Calculated properties

With DFT (PBEsol), we obtain for CdHg2ZnTe4 (space group Amm2, No. 38) a mean atomic volume of 32.7 Å3/atom.